| Compound | Space group | Case | Functional | Remark | ¹⁷⁷Hf Fermi contact hyperfine interaction [MHz] | ¹⁷⁷Hf anisotropic hyperfine parameter b (A∥ = a + 2b) [MHz] |
|---|---|---|---|---|---|---|
| monoclinic hafnium oxide | P2₁/c | C-S pair (C_O–S_O), charge +1, spin 1/2, on the O site with 3 Hf at a mean 2.08 Å and the O site with 3 Hf at a mean 2.08 Å, about C1 symmetry, nucleus: Hf with 6 O at 2.04 to 2.23 Å and 1 C at 2.37 Å, 2.37 Å from the atom with the most spin | DD-PBE0 on HSE06 geometries | the isotropic part lacks core polarization | 65.2 | 7.61 |